Calculated properties

orthorhombic CsGdHgSe3 in Cmcm, structure from r2SCAN with the rVV10 vdW correction | r²SCAN+U, with Gd³⁺ and U = 5 eV | theoretical band-gap energy: 1.80 eV [experimental value: band gap 2.53 eV (orthorhombic, single crystal, (001) face)]